Simulation summary

Calculations on B diffusion along the coincidence-site-lattice interface between Rh(111) and β-Si3N4(0001) (matched at 25:3 surface cells, rotated by 30°, Si3N4 strained by 2% and 2%) with PBEsol (remark: the same calculation in r2SCAN missed its lab check; an idealized interface) yield an interstitial B migration energy along [-101] of 1.32 eV and an interstitial B migration energy along [1-21] of 1.32 eV.

Calculations on B diffusion along the Σ5 (001) twist grain boundary in bcc W with r2SCAN (remark: this method missed its lab check) yield an interstitial B migration energy along [310] of 2.27 eV and an interstitial B migration energy along [-130] of 2.27 eV.